First-principles data

ωB97M-V//PBE0-D3(BJ) gives the gas-phase reaction W(CO)5(PH3) → W(CO)5 + PH3 (remark: this method missed its lab check) a Gibbs energy of reaction at 700 K and 1 bar of 56 kJ/mol.

PBEsol on r²SCAN geometries predicts that the point defect Ga(Ti) in TiC in Fm-3m, cubic (rich limits from the elemental reference phases or the onset of spontaneous vacancy formation, neglecting secondary compound phases) (remark: not checked against measurements) has a solution energy (Ti-rich, Ga from bulk Ga) of 4.46 eV and a solution energy (C-rich, Ga from bulk Ga) of 3.79 eV.

r²SCAN ΔSCF on r²SCAN+rVV10 geometries predicts that an N atom (bonded to 2 C and Hf) of intact adsorbed Hf(NEtMe)4 on bare, unpassivated (100) TiN (surface coverage 0.56 nm⁻²) (remark: not checked against measurements) has an initial-state part of the N 1s shift (relative to N bonded to 2 C and Hf in gaseous Hf(NEtMe)4, after adding the adsorbate-free surface's work function) of 0.10 eV.

DFT-r2SCAN gives the point defect F(i) in ferroelectric LiNbO3 in R3c, rhombohedral (remark: the guest may have taken a host atom's site; this charge state isn't settled) a Bader charge of the F atom (defect charge +3) of -0.79 e, a Bader charge of the F atom (defect charge +2) of -0.81 e and a Bader charge of the F atom (defect charge +1) of -0.80 e.

DFT-r2SCAN predicts that an O atom (bonded to 1 In and 3 Zn; 1.58 Å from the defect) at an O vacancy with one H 3.7 Å away (charge +1; as H on metal; the missing O was bonded to 3 In and 2 Zn; the metals nearest to the vacant site are Zn at 2.2 Å, In at 2.2 Å, In at 2.3 Å, In at 2.5 Å and Zn at 2.5 Å) in amorphous multicomponent oxide with In, Ga and Zn cations in a mole ratio of 2:1:3 (remark: not checked against measurements; a learned potential made the glass; without the cell's charged background, about 0.2 eV higher per unit of positive charge; with the core hole its sign may differ) has an initial-state O 1s binding-energy shift (relative to its element's mean in the defect-free film) of -0.28 eV and an initial-state O 1s binding-energy shift (relative to the same atom without the defect) of -0.34 eV.

r²SCAN+rVV10 gives the reaction O-H* + Ti(NEtMe)4 → O-Ti(NEtMe)3* + HNEtMe (first ligand exchange) on SiO2(101) (α-cristobalite, 4.9 single silanols/nm²) (periodic cell with a 1.63 nm² cross section) (remark: the saddle covers only a later part of the step) a H-N distance at the transition state (a bond that the reaction forms) of 1.04 Å, a Ti-O distance at the transition state (a bond that the reaction forms) of 2.79 Å, a O-H distance at the transition state (a bond that the reaction breaks) of 1.70 Å and a Ti-N distance at the transition state (a bond that the reaction breaks) of 2.19 Å.

PBEsol ΔSCF on r²SCAN+rVV10 geometries predicts that a surface Co atom (bonded to H and 9 Co; level with the adsorbate-free surface's top heavy atom; one of 2 alike) beside the adsorbed product of the step H2O → OH* + H* (H2O dissociates at a bond to H) on bare Co(0001) (coverage 1.19 per nm²) (remark: the product may have lower forms; about the mean of a spin-split line) has a core-level Co 2p3/2 binding-energy shift (relative to the substrate's own line) of -0.19 eV.

harmonic transition-state theory on optB88-vdW//rev-vdW-DF2 predicts that Mo(NH2)(HI)I3* → Mo(NH2)I3* + HI* on the Mo/N-terminated β-Mo2N(001) surface (remark: the same calculation in rev-vdW-DF2 missed its lab check on barriers; the program warned about an electronic state; close to its periodic image, so may depend on the cell's size; only an estimate, as no saddle converged) has a log10 of the backward rate constant in s⁻¹ (300 °C, per site at unit coverages) of 6.6.

r²SCAN on r²SCAN+rVV10 geometries gives a vacuum-separated HfO2 (111) slab containing 6 cation planes and constructed from the non-centrosymmetric orthorhombic structure (space group Pca2_1) (polarization along c, 1×2 surface cell, positive and negative polar surfaces bearing 2 OH⁻ and 2 H⁺ respectively, Y-doped (2 on Hf sites, with 1 O vacancy, per 90 Å² cell), dopants in the surface cation layer on the positive side) (remark: the same calculation in r2SCAN+rVV10 missed its lab check) a segregation energy from the film's middle (negative if favorable) of -1.734 eV per Y.

DD-RSH-CAM predicts that the point defect W(In) in InAlP2 in P-4m2, tetragonal has a zero phonon line (hole capture at charge 0) of 1.38 eV, a relaxation energy (hole capture at charge 0) of 0.23 eV, a mean phonon energy (hole capture at charge 0) of 36 meV, a lower bound on the Huang Rhys factor (hole capture at charge 0) of 6.4, a classical barrier to nonradiative capture (hole capture at charge 0) of 1.41 eV and an emission peak if radiative (hole capture at charge 0) of 1.14 eV.

optB88-vdW//rev-vdW-DF2 predicts that the SiH3N(CH3)2* → N(CH3)2* + SiH3* step on Si-terminated tetragonal-phase WSi2(112) at an W pre-coverage of 18.5 nm⁻² (simulation cell of 1.24 nm² in the surface plane) (remark: the same calculation in rev-vdW-DF2 missed its lab check on clean surfaces' barriers; the barrier may be too high, as the path starts above the reactants' lowest state; the layer is metastable; it binds differently on the clean surface; further bonds break past the saddle) has an energy of the transition state less that on the clean surface, both relative to the gas of -2.02 eV.

TASK predicts that the N_O substitutional defect near the SiO2/Al0.25Ga0.75N interface, polar-face model (a-SiO2/Al0.25Ga0.75N(000-1) N-face, interface 2, 5.5 Å into the a-SiO2, site bonded to 2 Si) (remark: one site in one model; its depth differs with its charge; the same calculation in HSE06 missed its lab check) has a transition level above valence band of Al0.25Ga0.75N (0/-1) of 2.38 eV.

r²SCAN+rVV10 predicts that the rearranged bare (0001) surface of β-Si3N4 after bromine replaces 2.7 nitrogen atoms per square nanometer in a ratio of 3 Br to one N (lateral cell area of 1.50 nm²) (remark: a rebuilt layer, which a real surface needn't reach) has a highest occupied level of the slab's upper half (relative to vacuum) of -6.44 eV and a lowest unoccupied level of the slab's upper half (relative to vacuum) of -2.56 eV.

PBEsol on r²SCAN geometries gives Pt at an W site in a-WN (mean value over the sites sampled) (remark: not checked against measurements; a learned potential made the glass; some hops differ from the host atom's; some hops don't start from their lowest state; only 2 sites gave a value; sites were chosen for an easy hop of the host's atom) a binding energy to a neighbouring W vacancy (positive if they attract) of -0.68 eV.

LAK with a full core hole on r²SCAN geometries predicts that an O atom (neighbours Zn at 1.84 Å (which has 4 O), Zn at 1.89 Å (4 O), In at 2.09 Å (6 O)) in amorphous multicomponent oxide with In, Ga and Zn cations in a mole ratio of 3:1:1 (defect-free, melt-quenched sample 5, broadened by 1 eV, energy scale aligned to the experimental peak of ZnO) (remark: such values missed their lab check; a learned potential made the glass) has an onset of the O K-edge absorption (where the cross-section reaches 0.25 Mb) of 531.74 eV, a centroid of the O K-edge absorption (over 528 to 548 eV) of 538.54 eV, a peak energy of the O K-edge absorption (1st of 3 peaks) of 534.1 eV, a peak energy of the O K-edge absorption (2nd of 3 peaks) of 540.0 eV and a peak energy of the O K-edge absorption (3rd of 3 peaks) of 542.7 eV.

DFT-HSE06 gives S on N's site next to Zn on Al's site in wurtzite AlN in P63mc (in its lowest form at each charge) (remark: not checked against measurements) a change in formation energy at a hydrostatic volume change of -1.5% (charge 0) of 298 meV, a change in formation energy at a hydrostatic volume change of +1.5% (charge 0) of -292 meV, a change in formation energy at -2% biaxial strain in the (001) plane (charge 0) of 558 meV, a change in formation energy at +2% biaxial strain in the (001) plane (charge 0) of -561 meV, a change in formation energy at -1% strain under uniaxial stress along [100] in the most favourable orientation (charge 0) of 94 meV and a change in formation energy at +1% strain under uniaxial stress along [100] in the most favourable orientation (charge 0) of -109 meV.